Crystal; Space group; Case; Method; Static k value
trigonal PbCsO₆I; P312; pressure: 10 GPa; r2SCAN meta-GGA; 8.3
monoclinic ZnCa₃O₄; Pm; -; r2SCAN meta-GGA; 11.5